DFT results

r2SCAN+rVV10 run on WSi2 (101) (I4/mmm)/Al4CO4 (010) (Cmc21) finished: closest atomic contact across the interface = 1.68 Å, interface dipole = 0.51 eV
r2SCAN+rVV10 run on TaN (10-10) (P-6m2)/ZnRh2O4 (100) (Fd-3m) finished: closest atomic contact across the interface = 1.84 Å, interface dipole = 0.07 eV
r2SCAN+rVV10 with HSE06 band edges run on P63mc CdSe(0001)B on F-43m InAs(111)A finished: valence band offset E_v(film) − E_v(substrate) = -0.65 eV, conduction band offset E_c(film) − E_c(substrate) = 0.52 eV
r2SCAN+rVV10 run on Ir (111) in contact with Li3PO4 (110) finished: interfacial spacing d = 2.31 Å
r2SCAN+rVV10 run on F-43m CdS(100) on F-43m InAs(100), fit 4 finished: valence band offset E_v(film) − E_v(substrate) = -0.84 eV
r2SCAN+rVV10 run on bilayer GeTe (remark: this method failed a lab check: normal stiffness) finished: normal traction–separation stiffness = 48.8 GPa/nm
r2SCAN+rVV10 run on Pt2Si (100) (I4/mmm)/Ba2SnO4 (001) (I4/mmm) (remark: this method failed a lab check: work of separation) finished: ideal work of separation (W_sep) = 1.07 J/m²
r2SCAN+rVV10 run on Ni3Sn4 (001) (C2/m)/TiRe (100) (Pm-3m) finished: ideal work of separation (W_sep) = 3.66 J/m², closest atomic contact across the interface = 2.36 Å, work function difference (film minus the substrate) = -0.28 eV
r2SCAN+rVV10 run on GeO2 (10-10) (P3121)/AlP (110) (F-43m) finished: ideal work of separation (W_sep) = 2.02 J/m², closest atomic contact across the interface = 1.68 Å, interface dipole = 0.47 eV
r2SCAN+rVV10 with HSE06 band edges run on AlInAs2 (100) (P-4m2) [zincblende (110)]/HfSe2 (0001) (P-3m1) interface finished: valence band offset E_v(film) − E_v(substrate) = 0.44 eV, conduction band offset E_c(film) − E_c(substrate) = 0.84 eV
r2SCAN+rVV10 run on P63/mmc BaNiO3(10-10) on R-3c Fe2O3(01-12) finished: ideal work of separation (W_sep) = 0.92 J/m², closest atomic contact across the interface = 2.04 Å, interface dipole = -2.32 eV
r2SCAN+rVV10 with dielectric-dependent hybrid r2SCAN band edges run on AlInP2 (100) (P-4m2) [zincblende (110)]/ZnSiAs2 (110) (I-42d) interface (remark: not checked against measurements) finished: valence band offset E_v(film) − E_v(substrate) = -0.56 eV, conduction band offset E_c(film) − E_c(substrate) = 0.04 eV
r2SCAN+rVV10 run on MoSi2 (001) (I4/mmm)/ZrSe3 (001) (P21/m) finished: closest atomic contact across the interface = 2.52 Å, interface dipole = -0.29 eV
r2SCAN+rVV10 with HSE06 band edges run on KZnF3 (110) (Pm-3m)/Rh2S3 (100) (Pbcn) interface finished: valence band offset E_v(film) − E_v(substrate) = -3.67 eV, conduction band offset E_c(film) − E_c(substrate) = 1.56 eV
r2SCAN+rVV10 with HSE06 band edges run on Cu3Au(111) on ZrO2(110) (polar orthorhombic hafnia structure) finished: electron barrier height = 2.47 eV
DFT-r2SCAN run on amorphous B2Ca2O5 on a 4H-SiC substrate (remark: a learned potential made the glass) finished: insulator mass density ρ = 2.372 g/cm^3, high-frequency dielectric constant of the insulator = 2.517